crystal, space group, case, functional, work function φ [eV]
La6Sn2Si, Amm2, "(001) surface, ending in La over 2 La", r2SCAN meta-GGA, 2.74
Pr5GeSi2, I4/mcm, "(101) surface, ending in half a plane of Pr over Pr and Si", r2SCAN meta-GGA, 2.71
Pa₃Sb₄(100) surface, #220, "outermost layer half a layer of Sb, subsurface 2 Pa", r2SCAN+rVV10, 3.85
C₂₀H₃₁N₈O₁₁V₃Zn₂(010) surface, #1, "outermost layer C, subsurface O, 3 H (out of 4 H) and N", r2SCAN+rVV10, 4.73
Sc₃Zr₂Co₂(100) surface, #12, "outermost layer Sc, subsurface Sc and Zr", r2SCAN meta-GGA, 3.15
Cr₂Al(001) surface, #139, "outermost layer Cr, subsurface Cr", r2SCAN meta-GGA, 3.68
Sc₃Ni₂Si₃(010) surface, #63, "outermost layer 2 Sc, subsurface 2 Si", r2SCAN meta-GGA, 3.29
PtCu₂Zn(100) surface, #123, "outermost layer half a layer of CuZn, subsurface PtCu", r2SCAN meta-GGA, 4.33
SrAu2Al2, P4/nmm, "(112) surface, ending in AuAl over Sr2Au2Al2", r2SCAN meta-GGA, 3.60
HgInAsSe(0001) surface, #160, "outermost layer half a layer of Hg, subsurface Se", r2SCAN+rVV10, 5.51
CeRu₂B₂(111) surface, #70, "outermost layer Ce, subsurface B", r2SCAN meta-GGA, 3.02
γ-Ni₃₁Si₁₂(101̄0) surface, -, "outermost layer Ni, subsurface Ni₂Si", r2SCAN meta-GGA, 4.94
Ba3LaPt2O9, C2/c, "(110) surface, ending in BaO (out of BaPtO) over Ba (out of BaPt), O, 2 O, Pt (out of BaPt), Pt (out of BaPtO) and 2 O", r2SCAN meta-GGA, 3.12
Ti₃Mn₂In(101) surface, #123, "outermost layer half a layer of TiIn, subsurface Ti", r2SCAN meta-GGA, 3.94
MgHfZrPd(001) surface, #99, "outermost layer Zr, subsurface Hf", r2SCAN meta-GGA, 3.66
Fe2Al3Si, Fd-3m, "(110) surface, ending in Fe2Al2Si over Fe", r2SCAN meta-GGA, 4.65
LaPtZn₃(101) surface, #63, "outermost layer half a layer of LaPtZn, subsurface Zn", r2SCAN meta-GGA, 3.41
Ti₂Cu(001) surface, #139, "outermost layer Cu, subsurface Ti", r2SCAN meta-GGA, 4.21
cubic Ti₂C(111) surface, -, "outermost layer C, subsurface 4 Ti", r2SCAN meta-GGA, 5.01
Zr2FeNiIr2Al2, P-4m2, "(101) surface, ending in FeNi over 2 Al", r2SCAN meta-GGA, 3.97
Ba₇Al₁₀(101̄1) surface, #166, "outermost layer Ba, subsurface Al", r2SCAN meta-GGA, 2.34
Sc₂BC₂(110) surface, #139, "outermost layer Sc₂BC₂, subsurface Sc₂BC₂", r2SCAN meta-GGA, 3.22
Lu₂BiO₂(101) surface, #139, "outermost layer Bi, subsurface O", r2SCAN meta-GGA, 3.79
Ba₃Rh₂RuO₉(101̄1) surface, #160, "outermost layer BaO, subsurface Ba, O, 2 O and Rh", r2SCAN meta-GGA, 2.88
SnTa3S6, P63/mcm, "(0001) surface, ending in half a plane of Sn over 3 S", r2SCAN meta-GGA, 4.21
Hf₅Si₃N(0001) surface, #193, "outermost layer N (out of Hf₂N), subsurface Hf₃Si₃", r2SCAN meta-GGA, 4.40
InBi(100) surface, #129, "outermost layer half a layer of InBi, subsurface InBi", r2SCAN+rVV10, 4.10
Zr₆PdBi₂(101̄0) surface, #189, "outermost layer Zr, subsurface Bi", r2SCAN meta-GGA, 3.88
Hf4C3O, Cmmm, "(010) surface, ending in Hf2C2 over Hf2CO", r2SCAN meta-GGA, 3.21
LaMnSi2, Cmcm, "(010) surface, ending in half a plane of La over Si", r2SCAN meta-GGA, 2.29
ZnNi₂O₃(O₂), #12, "(001) face, outermost layer NiO, subsurface O", r2SCAN meta-GGA, 6.00
RuAs, Pnma, "(100) surface, ending in 2 Ru over As", r2SCAN meta-GGA, 4.49